Simulation summary

| formula | symmetry | case | functional | remark | result |
|---|---|---|---|---|---|
| kesterite CuAgZnSnS₄ | - | - | vdW-DF-cx | - | average volume per atom 21.5 Å³/atom |
| α-nickel molybdate | - | point defect Be_Ni (site 1 of 2), sublattice concentration 1/4 | r2SCAN+rVV10 | - | total magnetic moment per cell 6 Bohr magnetons; largest on-site spin moment 1.661 Bohr magnetons |
| 1T-HfSe2 | P-3m1 | Pb substituting for Hf, 1 in 9 | SCAN | doubtful: it includes the strain energy of another functional's geometry | substitution energy E_sub 4.78 eV |
| HfPd2Si2 | I4/mmm | (100) surface, 5.8 Å film | vdW-DF3-opt1 | - | electronic density of states near the Fermi level (within about 0.2 eV) 0.668 states/eV per atom |
| ScCuB | Cmcm | - | PBEsol | - | average volume per atom 12.2 Å³/atom |
| Mg₂Cd₃STe₄ | Cm | - | HISS+SOC | - | calculated band-gap energy 2.16 eV |
| Ca5N2SeS | Cm | - | vdW-DF3-opt2 | - | average volume per atom 20.9 Å³/atom |
| Nb₂PtRh₅ | Fmm2 | dopants close together | MS-B86bl | doubtful: the average over energy may be far from the value at the Fermi level itself, and can even change the other way | electronic density of states near the Fermi level (within about 0.4 eV) 0.546 states/eV per atom |
| SrCaYAgSe₄ | P2/m | - | PET-OMAD-S (machine-learned potential) | - | arithmetic mean of the Voigt and Reuss shear moduli 25.49 GPa; Young's modulus (Voigt–Reuss–Hill average) 66.15 GPa; highest Γ-point phonon frequency of the simulation cell 223.5 1/cm; formation energy referenced to the P2/m phases of Ca₂YAgSe₄ and Sr₂YAgSe₄ -7.915 meV per atom; ν (Hill average) 0.298; isotropic aggregate VP 4.104 km s⁻¹ |
| InAl₂B₂As₅ | R3m | (112̄0) slab, thickness t = 7.6 Å | HISS | doubtful: it includes the strain energy of another functional's geometry | surface energy per unit area 0.49 J/m² |
| Ba₄SSe₃ | R3̄m | (112̄0) slab, thickness t = 6.9 Å | SOGGA | - | calculated band-gap energy 1.11 eV |
| Sr₂Ag₃InBi₄ | C222 | point defect Mg_Ag (4-fold site), sublattice concentration 1/9 | PBEsol | - | electronic density of states near the Fermi level (within about 0.4 eV) 0.316 states/eV per atom |
| Cs₃RbCu₂P₂ | Pm | point defect Si_P (10-fold site), sublattice concentration 1/8 | HSE06 | - | substitution energy E_sub 2.12 eV |
| YPt₄GaAl₂ | R3̄m | point defect V_Y⁰, 32-site supercell, all Δμ = 0 relative to the elemental phases | rev-vdW-DF2 | doubtful: it includes the strain energy of another functional's geometry | defect formation energy 5.55 eV |
| Ca₂PdAu | Fm3̄m | - | HISS+SOC | - | calculated band-gap energy 0.00 eV |
| Zr3Ti5N8 | R-3m | Bi substituting for Zr (site 1 of 2), 16.7% Bi | r2SCAN-L | - | electronic density of states near the Fermi level (within about 0.4 eV) 0.388 states/eV per atom |
| RhPt | P4/nmm | (110) surface, 7.7 Å film | r2SCAN+SOC | - | electron work function 5.37 eV |
| CdHg3ZnTe5 | R3m | (11-20) surface, 4.5 Å film | LDA | - | ionization energy 5.36 eV |
| Ba₃Pt₇Ga₂ | C2/m | - | r2SCAN | - | electronic density of states near the Fermi level (within about 0.4 eV) 0.368 states/eV per atom |
| B6AlInSb6As2 | Fmm2 | - | MACE-MPA-0 (machine-learned potential) | - | isotropic aggregate VP 5.013 km s⁻¹; speed of sound (shear waves, polycrystal) 2.467 km s⁻¹; θD from the mean sound velocity 303.4 K |
| CaAu₆Zn₆ | P6/mmm | point defect Zn_Au⁰ (15-fold site), 39-site supercell, all Δμ = 0 relative to the elemental phases | HSE06 | doubtful: it includes the strain energy of another functional's geometry | defect formation energy 0.05 eV |
| Sc₃URe₈ | P3m1 | - | HSE06 | - | calculated band-gap energy 0.00 eV |
| La₂PbGe₂ | P4/mbm | - | MS-PBEl | - | calculated band-gap energy 0.00 eV |
| β-gallium(III) selenide | Cc | point defect Co_Ga (site 2 of 2), sublattice concentration 1/12 | LDA | doubtful: it includes the strain energy of another functional's geometry | substitution energy E_sub 2.42 eV |